Simulation summary

perovskite BaZrS3 in Pnma, (001) surface, 3.5 Å film by PBEsol -> surface energy σ 0.9 J/m²
beta-Si$_3$N$_4$ in P6$_3$/m, (0001) surface plane, 4.4-Å-thick slab by r²SCAN -> electron affinity 4.4 eV [experimental value: Si3N4 (amorphous): electron affinity = 2.1 eV]
Al$_3$Li, (111)-oriented film, thickness ≈ 12 Å by r2SCAN+D4 -> work function 4.0 eV
TaNbP2 in Imm2, (010) surface, 5.0 Å film by PBE -> work function 4.6 eV